{"compound": "Al2As3CuGeMgS2", "space_group": "C222", "method": "r2SCAN", "G [GPa]": 34, "Young's modulus of elasticity [GPa]": 88}
{"compound": "NSc2", "space_group": "I4/m", "system": "interstitial He (He(i))", "method": "r2SCAN", "Eb of one added He atom [eV]": -0.67, "relaxation volume of one He interstitial [Å3]": 3.5, "change in total magnetic moment of the cell on adding one He atom [μ_B]": 0.01}
{"compound": "Cu2KLaS6Sb2(010) surface", "space_group": "Pmn2_1", "method": "the study of adsorption in HSE06 (starting from r2SCAN+rVV10's structures)", "E_ads of CO (HSE06) [eV]": -0.29}
{"compound": "Ag6Au5B4Pt19(001) surface", "space_group": "Pm", "method": "r2SCAN", "surface energy γ [J m-2]": 1.03}
{"compound": "N4Ta3V", "space_group": "P-6m2", "method": "r2SCAN", "average volume per atom [A^3/atom]": 10.3}
{"compound": "rubidium lead tribromide", "space_group": "Cmcm", "method": "HSE06", "calculated minimum direct band gap [eV]": 3.64, "calculated band gap with SOC [eV]": 2.75}
{"compound": "Li5NaO24SbV5Zn6", "space_group": "P1", "method": "PBEsol", "bulk modulus [GPa]": 59}
{"compound": "Rb2LiInF6", "space_group": "Fm-3m", "method": "r2SCAN", "G [GPa]": 22, "Young's modulus of elasticity [GPa]": 57}